Calculated properties

| Formula | Symmetry | System | Method | Energy of substitution [eV] |
|---|---|---|---|---|
| orthorhombic Mg2TiO4 | Pbam, orthorhombic | Nb atom occupying a Ti lattice site, 1 in 4 | r²SCAN+D3(BJ) | 1.96 |
| orthorhombic Nb13Rh3 | Amm2, orthorhombic | Ag atom occupying a Rh lattice site (next to 12 Nb and 2 Rh), 1 in 6 | PBEsol | 1.54 |